Calculated properties

Calculations on a neutral Mg antisite on the Zn site (site 2 of 2) in MgHg<sub>2</sub>Zn<sub>2</sub>S<sub>5</sub> (space group R3m) (30-atom cell, chemical potentials of the pure elements) with HSE06 hybrid DFT yield a formation energy of -1.30 eV.